{"formula": "diffusion of subsurface C toward the Al-terminated θ-CuAl₂(001) surface", "case": "C areal density 1.4 nm⁻², from the energetically preferred site 2.15–5 Å below the surface to that in the top 2.15 Å", "xc": "BEEF-vdW on rescaled rev-vdW-DF2 geometries", "remark": "not checked against measurements", "overall ΔE‡ (no ZPE correction) [eV]": 0.53}
{"formula": "clean a-InGaZnO₄", "case": "etch step *In + *OH + HCl(g) → *In-Cl + H2O(g) (HCl turning OH into H2O, with its Cl going to In; once the site has reacted with 1 HCl), cell area 1.16 nm²", "xc": "rev-vdW-DF2//r2SCAN+rVV10", "remark": "not checked against measurements; a higher saddle may lie on the way; one patch of a glass that a learned potential made; other bonds change too; the path doesn't form the gaseous product; the reference surface relaxed to a lower form", "overall activation barrier including product desorption (maximum energy increase from any state to a subsequent one) [eV]": 1.14}
{"formula": "hydroxylated monoclinic HfO₂(1̄11) surface with terminal and bridging OH densities of 2.3 and 2.3 nm⁻², respectively", "case": "reaction O-H* + CoCp(CO)2 → O-Co(CO)2* + CpH (first ligand exchange), surface supercell of 1.31 nm²", "xc": "rev-vdW-DF2//r2SCAN+rVV10", "remark": "r2SCAN+rVV10 missed its lab check on barriers; a spin crossing wasn't calculated; the barrier may be largely the molecule's release from another site", "effective energy barrier including the desorption step (largest climb from any state to any later state) [eV]": 1.64}
{"formula": "fluorinated (101̄0) facet of wurtzite-phase ZnO carrying 11.9 F per square nanometre", "case": "ligand transfer F* + Al(CH3)3 → CH3* + AlF(CH3)2, which hands CH3 to a top Zn atom (originally bonded to 4 F and 1 O), cell area 1.34 nm²", "xc": "rev-vdW-DF2//r2SCAN+rVV10", "remark": "r2SCAN+rVV10 missed its lab check on barriers; a higher saddle may lie on the way; a lower path may exist; a more strongly bound state lies off this path; the saddle may be that of another motion; the surface is metastable, as it has a lower form", "overall activation barrier including product desorption (maximum energy increase from any state to a subsequent one) [eV]": 1.26}
{"formula": "amorphous AlOF", "case": "ligand transfer F* + HCOOH → HCOO* + HF, which hands HCOO to a top Al atom (originally bonded to 4 F and 2 O), cell area 1.39 nm²", "xc": "RPBE//r2SCAN+rVV10", "remark": "r2SCAN+rVV10 missed its lab check on barriers; a higher saddle may lie on the way; one site of one small amorphous model; other bonds change too; the barrier may be largely the molecule's release from another site; the product has a lower form; the starting site has a lower form", "overall activation barrier including product desorption (maximum energy increase from any state to a subsequent one) [eV]": 2.91}
{"formula": "outward C diffusion at ScSi(010) (Sc-terminated)", "case": "lattice axes ordered c < a < b, 1.7 C/nm², outward from the preferred site in the top 2.15 Å to the preferred surface site", "xc": "RPBE on rescaled rev-vdW-DF2 geometries", "remark": "not checked against measurements; a host atom moved far off its site; run without spin, though it may be magnetic", "overall ΔE‡ (no ZPE correction) [eV]": 1.19}
{"formula": "HfF₄(100) surface with one added formula unit of HfF₄", "case": "ligand transfer F* + BCl3 → Cl* + BFCl2, which hands Cl to the added Hf atom (originally bonded to 6 F), cell area 1.52 nm²", "xc": "HSE06-D3(BJ)//r2SCAN+rVV10", "remark": "r2SCAN+rVV10 missed its lab check on barriers; a higher saddle may lie on the way; a more strongly bound state lies off this path", "overall activation barrier including product desorption (maximum energy increase from any state to a subsequent one) [eV]": 0.53}
{"formula": "B diffusion into the Ru(101̄1) surface", "case": "boron coverage 1.5 nm⁻², from the most favorable site on the surface to the most favorable one at most 2.15 Å beneath it", "xc": "RPBE on rescaled rev-vdW-DF2 geometries", "remark": "not checked against measurements", "overall ΔE‡ (no ZPE correction) [eV]": 1.78}
{"formula": "diffusion of subsurface N toward the Rh(100) surface", "case": "6 N* per cell, areal density 10.4 nm⁻², weakest-binding N emerging from its minimum-energy site ≤ 2.15 Å deep to its minimum-energy surface site, other N* staying adsorbed", "xc": "rev-vdW-DF2", "remark": "not checked against measurements; a whole plane shifted sideways, so it may depend on the slab's size; metastable, as a structure with one of the layer's atoms under the surface lies lower; a lower route may have been missed", "overall ΔE‡ (no ZPE correction) [eV]": 0.41, "ZPE-corrected barrier minus uncorrected barrier [eV]": -0.03, "pre-exponential factor at 300 °C [s⁻¹]": 8.9e+12}
{"formula": "N diffusion into the Mo(100) surface", "case": "adsorbed nitrogen at 5.0 atoms per nm² (4 per cell), only the most loosely bound atom leaving the adlayer, from its most favorable surface site to its most favorable site at most 2.15 Å below the surface", "xc": "r2SCAN+rVV10 on rescaled rev-vdW-DF2 geometries", "remark": "not checked against measurements", "overall ΔE‡ (no ZPE correction) [eV]": 2.62}
{"formula": "outward migration of O at the γ-TiAl(110) surface with Al termination", "case": "indices of the four-atom cell, the most weakly bound atom of an adsorbed layer of 10.2 O atoms/nm² (7 per cell), with the others left on the surface, from its most stable site 2.15 to 5 Å deep to that up to 2.15 Å deep", "xc": "rev-vdW-DF2", "remark": "not checked against measurements", "overall ΔE‡ (no ZPE correction) [eV]": 0.97, "ZPE-corrected barrier minus uncorrected barrier [eV]": -0.03, "pre-exponential factor at 300 °C [s⁻¹]": 8.2e+12}
{"formula": "H-terminated GaN(0001̄) apart from the reaction site", "case": "reaction C2H5* + H* → C2H6(g) (recombinative desorption) at two neighbouring top atoms (N-C2H5 and N-H), H adatoms at 0.75 per surface atom, 1.05 nm² cell", "xc": "HSE06-D3(BJ)//r2SCAN+rVV10", "remark": "r2SCAN+rVV10 missed its lab check on barriers; a spin crossing wasn't calculated", "effective energy barrier including the desorption step (largest climb from any state to any later state) [eV]": 4.20}
{"formula": "GaAs(110) (clean surface)", "case": "etch step (*As)2(*AsH)GaCl → the surface without it + GaCl(g) (GaCl leaving; once the site has reacted with 1 HCl), in-plane cell area of 1.35 nm²", "xc": "RPBE//r2SCAN+rVV10", "remark": "not checked against measurements; a spin crossing wasn't calculated; it's only for a move to another site; the saddle may be that of another motion", "overall Ea (max. rise from any state to a later one, incl. desorption) [eV]": 2.13}
{"formula": "inward diffusion of N at the Si-terminated MnP-type RhSi(011) surface", "case": "axis order b < a < c, weakest-bound atom of the adsorbed N layer, 5.1 nm⁻² or 4 per cell, with the others on the surface, most stable surface site to most stable site (depth ≤ 2.15 Å)", "xc": "rev-vdW-DF2", "remark": "not checked against measurements; metastable, as a structure with another adatom moved lies lower; the saddle leads to a state with another adatom moved", "overall ΔE‡ (no ZPE correction) [eV]": 1.62, "ZPE-corrected barrier minus uncorrected barrier [eV]": -0.03, "pre-exponential factor at 300 °C [s⁻¹]": 5.7e+12}
{"formula": "inward diffusion of O at the Ni/Si-terminated NiSi(010) surface", "case": "axes b < a < c, the most weakly bound atom of an adsorbed layer of 10.4 O atoms/nm² (6 per cell), with the others left on the surface, from its most stable site on the surface to that up to 2.15 Å deep", "xc": "BEEF-vdW on rescaled rev-vdW-DF2 geometries", "remark": "not checked against measurements; a whole plane shifted sideways, so it may depend on the slab's size", "overall ΔE‡ (no ZPE correction) [eV]": 2.46}
{"formula": "inward hydrogen diffusion at NiAl(100) (Al-terminated)", "case": "hydrogen coverage 1.5 nm⁻², from the most favorable site on the surface to the most favorable one at most 2.15 Å beneath it", "xc": "r2SCAN+rVV10 on rescaled rev-vdW-DF2 geometries", "remark": "not checked against measurements", "overall ΔE‡ (no ZPE correction) [eV]": 1.52}
{"formula": "SiO₂(101) surface (α-cristobalite) bearing 4.9 OH/nm² as single silanols", "case": "reaction Al-O-H* + Hf(NMe2)4 → Al-O-Hf(NMe2)3* + HNMe2 (next cycle's ligand exchange; following O-H* + AlMe3 → O-AlMe2* + CH4 and then O-AlMe2* + H2O → O-AlMe(OH)* + CH4 and then O-AlMe(OH)* + H2O → O-Al(OH)2* + CH4; the grafted Al is bonded to one O and one OH of the surface), surface supercell of 1.63 nm²", "xc": "r2SCAN+rVV10", "remark": "this method missed its lab check on barriers; a barrierless path may exist; a higher saddle may lie on the way; a lower path may exist; other bonds change too; the path ends above the lowest product, and the step's own rise may be far lower; the starting surface has a lower form", "effective energy barrier including the desorption step (largest climb from any state to any later state) [eV]": 1.62}
{"formula": "inward transport of N at the Si-terminated hexagonal MoSi₂(101̄1) surface", "case": "7 N adatoms per cell (9.8 per nm²), the least tightly bound one going from its lowest-energy absorbed state up to 2.15 Å deep to the lowest-energy one 2.15–4.3 Å deep, the rest staying on the surface", "xc": "RPBE on rescaled rev-vdW-DF2 geometries", "remark": "not checked against measurements; the layer reconstructs the surface, and other reconstructions may be lower; a whole plane shifted sideways, so it may depend on the slab's size", "overall ΔE‡ (no ZPE correction) [eV]": 2.61}
{"formula": "bare tetragonal W2N(001), of the β-Mo2N type", "case": "etch step *W + *NH2 + HF(g) → *W-F + NH3(g) (HF turning NH2 into NH3; once the site has reacted with 2 HF), 1.46 nm² cell", "xc": "RPBE//r2SCAN+rVV10", "remark": "not checked against measurements; a better way to the gas may need less; a higher saddle may lie on the way; its electronic state is in doubt; the surface is metastable, as it has a lower form", "overall activation barrier including product desorption (maximum energy increase from any state to a subsequent one) [eV]": 1.30}
{"formula": "Si(111) surface with each topmost Si atom bonded to one H atom", "case": "etch step (*Si)SiBr3 + H(g) → *Si• + SiHBr3(g) (H• breaking the last Si-Si back bond), in-plane cell area of 1.15 nm²", "xc": "RPBE//r2SCAN+rVV10", "remark": "r2SCAN+rVV10 missed its lab check on barriers; for an etchant aimed at that atom, though a free one may go elsewhere; no saddle was found; semilocal DFT tends to lower or remove radicals' barriers", "overall Ea (max. rise from any state to a later one, incl. desorption) [eV]": 0.00}
{"formula": "hydroxylated bixbyite Y2O3(111), with 3.1 bridging OH per nm²", "case": "etch step *Y + *OH + HF(g) + H2O(g) → *Y-F + H2O(g) + H2O(g) (HF turning OH into H2O, with H2O as the proton's relay), cell area 1.94 nm²", "xc": "RPBE//r2SCAN+rVV10", "remark": "not checked against measurements; a higher saddle may lie on the way; a lower path may exist", "overall activation barrier including product desorption (maximum energy increase from any state to a subsequent one) [eV]": 0.93}
{"formula": "β-Si₃N₄(0001), surface coverage 6.0 NH₂ nm⁻² and 6.0 NH nm⁻²", "case": "reaction N-H* + N-SiHCl2* → (N)2SiHCl* + HCl (later ligand exchange; following N-H* + SiHCl3 → N-SiHCl2* + HCl; the grafted Si is bonded to one NH of the surface), surface supercell of 1.50 nm²", "xc": "rev-vdW-DF2//r2SCAN+rVV10", "remark": "r2SCAN+rVV10 missed its lab check on barriers; a higher saddle may lie on the way; the path ends above the lowest product, and the step's own rise may be far lower; the saddle covers only a later part of the step", "effective energy barrier including the desorption step (largest climb from any state to any later state) [eV]": 1.80}
{"formula": "bare anatase TiO2(101)", "case": "etch step *Ti + *OH + HCl(g) → *Ti-Cl + H2O(g) (HCl turning OH into H2O; once the site has reacted with 1 HCl), 1.16 nm² cell", "xc": "RPBE//r2SCAN+rVV10", "remark": "not checked against measurements; a higher saddle may lie on the way; the barrier may be largely the molecule's release from another site", "overall activation barrier including product desorption (maximum energy increase from any state to a subsequent one) [eV]": 0.49}
{"formula": "amorphous Si₂N₂O with surface concentrations [NH₂] = 1.7 nm⁻², [OH] = 3.4 nm⁻² and [NH] = 3.4 nm⁻²", "case": "etch step (*N)(*O)2Si(NH2) + HF(g) + H2O(g) → (*N)(*O)SiF(NH2) + *OH + H2O(g) (HF breaking the Si-O back bond, with H2O as the proton's relay), 1.18 nm² slab cell, reaction at the Si with starting bonds of 1.63 and 1.64 Å to O and 1.71 and 1.72 Å to N, of which the 1.63 Å one is cleaved", "xc": "RPBE//r2SCAN+rVV10", "remark": "r2SCAN+rVV10 missed its lab check on barriers; a better way to the gas may need less; a higher saddle may lie on the way; a lower path may exist; its edge-sharing tetrahedra may be unusually reactive; one patch of a glass that a learned potential made; one site of one small amorphous model; the surface is metastable, as it has a lower form", "overall Ea (max. rise from any state to a later one, incl. desorption) [eV]": 1.36}